[r²SCAN] Au4InSi (100) in P-1, no. 2, 13.4 Å slab (remark: doubtful: the cells may differ in a second way, such as a distortion that only some of them made, so their differences needn't come from the stated change): work function Φ = 4.53 eV